DFT results

crystal; system; method; remark; zinc-67 quadrupolar coupling C_Q [MHz]
amorphous InGaZnO4 cooled from the melt at 3 K/ps; "Zn atom (bonded to 4 O; 3.49 Å from the defect) at an O vacancy holding one H (charge +1; as H on metal; the missing O was bonded to 2 Ga and 1 Zn; nearest metals Ga at 1.7 Å, Zn at 1.8 Å, Ga at 2.1 Å, Zn at 3.6 Å and In at 3.6 Å)"; LAK on r2SCAN geometries; "such values missed their lab check; a learned potential made the glass; includes a lasting rearrangement of the glass"; 27.3